Simulation summary

Ag₂AsSnTe₄ (No. 10) was studied in r2SCAN+rVV10, where its states at the Fermi level equals 0.20 per eV per atom.
Within r2SCAN+rVV10, C₆H₁₆N₂O₁₀Te₂V₂ (No. 2) is found to have a nearest neighbours (N–H) of 1.04 Å, a nearest neighbours (H–C) of 1.09 Å, a nearest neighbours (H–O) of 1.61 Å, a nearest neighbours (V–O) of 1.61 Å and a nearest neighbours (O–Te) of 1.82 Å.
Within DFT-r2SCAN, GaLiO₄Si (No. 146) is found to have a computed band gap of 4.92 eV.
Within DFT-r2SCAN, Hf₂N₆NbZr₃ (No. 12) is found to have a volume of 11.7 Å³ per atom.
Ag3Br5 (P-1) was studied in r2SCAN+rVV10, where its electron effective mass equals 0.34 electron masses.
Within r2SCAN+rVV10, ordered Ga₀.₅Al₀.₅Sb (No. 160) is found to have a computed least direct gap with spin-orbit coupling of 0.49 eV.
Within DFT-r2SCAN, CaIn₂Pt (No. 63) is found to have an elastic constant (C44) of 35.7 GPa, an elastic constant (C55) of 59.2 GPa and an elastic constant (C66) of 28.9 GPa.
N₅Na₃Si₃ (No. 2) was studied in DFT-r2SCAN, where its nearest neighbours (Si–N) equals 1.67 Å and its nearest neighbours (Na–N) equals 2.31 Å.
Ba3Pd2O7 (I4/mmm) was studied in DFT-r2SCAN, where its unscreened plasma energy of free electrons equals 3.60 eV, its least unscreened plasma energy over polarisations equals 0.28 eV, its sunlight absorbed by an opaque piece equals 57 %, its daylight through a 10 nm film equals 66 %, its width of hyperbolic range equals 0.54 eV and its mean interband ε2 from 800 to 2500 nm equals 5.7.
Ca₂Pt₃Sn (No. 166) was studied in DFT-r2SCAN, where its permittivity at 633 nm (ε1) equals -9.7 and its permittivity at 633 nm (ε2) equals 15.
CaIrLa₂Sr (No. 123) was studied in DFT-r2SCAN, where its mean interband ε2 from 800 to 2500 nm equals 27.
Mo₆Nb₅Ta (No. 71) was studied in DFT-r2SCAN, where its elastic constant (C44) equals 57.1 GPa, its elastic constant (C55) equals 124 GPa and its elastic constant (C66) equals 57.0 GPa.